First-principles data

When the Rh₅MnY₂B₂(3 1 0) surface (P4/mbm) is calculated with DFT (r2SCAN), the surface energy is 2.10 J/m2.

When the TiRb₂F₆(101̄1) surface (P3̄m1) is calculated with r2SCAN+U+rVV10, the surface energy is 0.30 J/m2.

We ran DFT (r2SCAN) on the Sc₇TiV₇O₃₂C(1 1 0) surface (Fmm2) and found that its surface energy is 0.81 J/m2.

When the Be₇Co₄Ta₃Si(1 1 1) surface (Fm3̄m) is calculated with DFT (r2SCAN), the surface energy is 2.78 J/m2.

We ran r2SCAN+rVV10 on the (02-21) surface of Pb6YTe7 (R-3) and found that its surface energy is 0.35 J/m2.

We ran DFT (r2SCAN) on the SnNbTa₁₄(1 1 0) surface (Cmmm) and found that its surface energy is 2.62 J/m2.

We ran DFT (r2SCAN) on the ordered Mg₀.₉₃₇₅Zn₀.₀₆₂₅O(1 1 1) surface (F4̄3m) (remark: perhaps lowered by a distortion) and found that its surface energy is 1.52 J/m2.

We ran DFT (r2SCAN) on the Ta₂Zr₃N₄(202̄1) surface (P6₃/mmc) and found that its surface energy is 2.50 J/m2.

We ran r2SCAN+rVV10 on the (221) surface of MgRh3Be (Pm-3m) and found that its surface energy is 1.25 J/m2.

We ran DFT (r2SCAN) on the BeFe₄WTiSi(1 1 0) surface (I4₁md) (no spin) and found that its surface energy is 3.22 J/m2.

When the DySbO₃(0 1 0) surface (Pnma) is calculated with DFT (r2SCAN), the surface energy is 0.59 J/m2.

We ran DFT (PBEsol) on the (21-30) surface of U2Co3Be (P63/mmc) (no spin) and found that its surface energy is 2.78 J/m2.

When the Au₂ZnSiS₄(3 1 4) surface (P4̄2c) is calculated with r2SCAN+rVV10 (remark: perhaps lowered by a distortion), the surface energy is 0.39 J/m2.

We ran r2SCAN+rVV10 on the SnGaZnSb₃(0 1 1) surface (Imm2) and found that its surface energy is 0.66 J/m2.

When the (001) surface of La5ThAlGe5 (P21/m) is calculated with DFT (PBEsol), the surface energy is 0.77 J/m2.

We ran DFT (r2SCAN) on the La₂Ca₃Ge₅(1 3 0) surface (Cmcm) and found that its surface energy is 0.71 J/m2.

We ran r2SCAN+rVV10 on the (110) surface of Cs3SbO (P-4m2) (remark: perhaps lowered by a distortion) and found that its surface energy is 0.32 J/m2.

When the Sn₉Cd₁₁Li₁₈AsHS₃₉(0 0 1) surface (P1) is calculated with DFT (r2SCAN), the surface energy is 0.48 J/m2.

When the (100) surface of YSb3Se6 (P21/m) is calculated with r2SCAN+rVV10, the surface energy is 0.27 J/m2.

When the Sn₂Ni(2 1 1) surface (Fm3̄m) (no spin) is calculated with DFT (r2SCAN), the surface energy is 0.79 J/m2.

When the (211) surface of Ba2InSbO6 (Fm-3m) is calculated with DFT (r2SCAN), the surface energy is 1.44 J/m2.

We ran DFT (PBEsol) on the ThSiS₄(1 0 0) surface (I4̄2d) and found that its surface energy is 0.31 J/m2.

When the PdBaNa(0 0 1) surface (Pnma) is calculated with DFT (r2SCAN), the surface energy is 0.40 J/m2.

We ran r2SCAN+rVV10 on the ordered Mg₀.₅Zn₀.₅Se(1 2 0) surface (Pna2₁) and found that its surface energy is 0.54 J/m2.